First-principles data

At the r2SCAN-D4//ωB97X-D3(BJ) level, gaseous V(NCO)4⁻ (triplet, anion of: tetrakis(isocyanato)vanadium) (remark: the singlet is spin-contaminated, so the true gap is probably about twice this) shows an electronic energy of the singlet state with respect to the triplet state of 0.60 eV.